| crystal | system | theory | total intrinsic atomic orbital charge on the outer waters [e] |
|---|---|---|---|
| [VO(C6H4O2)(H2O)3] dissolved in water | octahedral, doublet, ligand bound by 2 phenolic O; ligand, in any protonation state: catecholate | ωB97M-V/SMD//B3LYP-D4 with 12 explicit outer waters | 0.15 |
| [Mg(C6H5O2)(H2O)4]+ (solvent: water) | octahedral, singlet, ligand bound by 1 phenolic O and 1 phenolic OH, protonated at coordinated phenolic O; ligand, in any protonation state: catecholate | ωB97M-V/SMD//B3LYP-D4 with 12 explicit outer waters | 0.30 |
| [WO(C6H4O2)2(OH)]⁻(aq) | octahedral, singlet, ligand bound by 4 phenolic O; ligand, in any protonation state: catecholate | ωB97M-V/SMD//B3LYP-D4 with 12 explicit outer waters | -0.15 |
| [Ce(C6H6NO6)(H2O)5] dissolved in water | capped square antiprismatic, doublet, ligand bound by 1 amine N and 3 carboxyl O; ligand, in any protonation state: nitrilotriacetate | ωB97M-V/SMD//B3LYP-D4 with 12 explicit outer waters | -0.03 |
| [Ge(C9H6NO)(OH)5]²⁻(aq) | octahedral, singlet, ligand bound by 1 phenolic O; ligand, in any protonation state: 8-hydroxyquinolinate | ωB97M-V/SMD//B3LYP-D4 with 12 explicit outer waters | -0.78 |
| [VO(C6H5O7)(OH)(H2O)]⁻(aq) | octahedral, singlet, ligand bound by 1 alcohol O and 2 carboxyl O, protonated at carboxyl O; ligand, in any protonation state: citrate | ωB97M-V/SMD//B3LYP-D4 with 12 explicit outer waters | -0.15 |
| [Zr(C2O4)2(OH)(H2O)3]⁻(aq) | dodecahedral, singlet, ligand bound by 4 carboxyl O; ligand, in any protonation state: oxalate | ωB97M-V/SMD//B3LYP-D4 with 12 explicit outer waters | -0.01 |
| [PbBr(H2O)4]+ (solvent: water) | roughly square pyramidal, singlet | ωB97M-V/SMD//B3LYP-D4 with 12 explicit outer waters | 0.30 |